{"formula": "LiSc2Ir", "sg": "Fm-3m", "xc": "r²SCAN", "absorption of a small sphere in water (400 to 700 nm) [μm²/μm³]": 15, "absorption of a small sphere in water (700 to 1350 nm) [μm²/μm³]": 8.7}